Task: estimate the rev-vdW-DF2 result for chlorine azide (Cmc21) (P = 2 GPa).
Answer: average volume per atom 14.7 A^3/atom

Q: What does GGA-PBEsol give for W3HfN2 (P4mm)?
A: The ΔEf is -0.68 eV per atom.

Task: estimate the r2SCAN+D3(BJ) result for C6H4BCl3N2Se (C2/m).
Answer: calculated Eg (direct) 1.816 eV

Q: What does LDA give for AlGaIr4Mn2 (P4/mmm)?
A: The calculated band gap is 0.00 eV.

Task: estimate the SCAN result for Ga2In2B2AsSb5 (Pmm2) (at 1.5 GPa).
Answer: calculated band gap 0.00 eV

Q: What does r2SCAN+SOC give for Hf2Sn (I4/mmm) (+3% biaxial strain in the (001) plane) (remark: doubtful: the average over energy may be far from the value at the Fermi level itself, and can even change the other way)?
A: The average DOS within approximately ±0.2 eV of the Fermi level is 0.489 states/eV per atom.

Task: estimate the r²SCAN result for Sn5Co2Y4 (C2/m) (+1% isotropic strain within the (010) plane).
Answer: d_max from Y to its first coordination shell 3.963 angstrom and out-of-plane strain ε⊥ for the (010) orientation -0.784 %

Task: estimate the WC result for PbHgTe2 (P-4m2).
Answer: calculated band gap 0.00 eV

Q: What does r²SCAN give for In5Ni4 (I4/mmm)?
A: The average volume per atom is 16.6 A^3/atom.

Task: estimate the GGA-PBEsol result for GaZn2Ca (R-3m) (lattice parameters set to CaCu2Ga values).
Answer: θD^el 289.7 K

Task: estimate the LDA result for C7H6N4Te (P-1) (remark: doubtful).
Answer: hole effective mass (harmonic mean over directions) 2.992 m_e

Q: What does PET-OMat-S (machine-learned potential) give for Ni2Rh5 (I4/mmm)?
A: The stiffness matrix element C44 is 160.5 GPa, the isotropic Poisson ratio (VRH) is 0.271, the speed of sound (longitudinal, polycrystalline) is 5.816 km/s, the speed of sound (shear waves, polycrystal) is 3.260 km/s and the θD^el is 457.3 K.

Task: estimate the PBEsol+D3(BJ) result for GaAl4Zn3 (R-3m) (applied [1-100]–[11-20] shear of +1.2%).
Answer: average DOS within approximately ±0.2 eV of the Fermi level 0.341 states/eV per atom

Task: estimate the HSEsol result for a two-dimensional structure of ScGeBiTe4 (+1.5% in-plane biaxial strain) (remark: doubtful).
Answer: ionization energy 6.29 eV

Task: estimate the LDA result for In4S4TeSe (Cm) (remark: doubtful: it includes the strain energy of another functional's geometry).
Answer: ΔEf -0.56 eV per atom

Task: estimate the r²SCAN result for PtNb3O8 (Cm).
Answer: mass per unit volume 5.964 g cm⁻³, mean nearest-neighbor separation 1.911 angstrom, unit cell dimension a 12.38 angstrom, lattice parameter b 3.954 angstrom, cell parameter along the c axis 6.993 angstrom and cell angle beta (conventional cell) 101.8 degrees

Task: estimate the r²SCAN result for cadmium oxide (Pm-3m) (P = 3 GPa).
Answer: average DOS within approximately ±0.2 eV of the Fermi level 0.260 states/eV per atom and average electron speed at the Fermi level 1.486 10⁵ m/s

Q: What does HSEsol give for CuAu5Ag4 (P2/m)?
A: The average DOS within approximately ±0.2 eV of the Fermi level is 0.201 states/eV per atom.

Q: What does TASK give for TaAl2C2 (C2/m) (C2/m ordering)?
A: The average DOS within approximately ±0.4 eV of the Fermi level is 0.248 states/eV per atom.

Task: estimate the HSE06+D3(BJ) result for silicon diselenide (P-3m1) (remark: doubtful: it includes the strain energy of another functional's geometry).
Answer: ΔEf -0.39 eV per atom
In the lab, SiSe2 (phase not stated) shows a formation enthalpy of -177.6 kJ/mol (single crystal, 298.15 K, fluorine combustion calorimetry).

Q: What does HSE06 give for Sr2HfZrF12 (C222) (on the lattice of Ba2HfZrF12)?
A: The calculated Eg (direct) is 8.672 eV.

Q: What does r2SCAN0 give for V2Cu6S4TeSe3 (Cm)?
A: The calculated band gap is 2.44 eV.

Task: estimate the HSE12s result for PtAu (Pm-3m).
Answer: calculated band gap 0.00 eV
Measurements on Au0.5Pt0.5 (alloy) find a band gap of 0 eV (metallic, no gap).

Q: What does r²SCAN give for Hf3GaC (Cmcm)?
A: The mass per unit volume is 12.09 g cm⁻³, the mean nearest-neighbor separation is 2.384 angstrom, the unit cell dimension a is 3.363 angstrom, the lattice parameter b is 11.35 angstrom, the cell parameter along the c axis is 8.883 angstrom and the ⟨dNN⟩ (Ga site, 8-fold coordination) is 2.865 angstrom.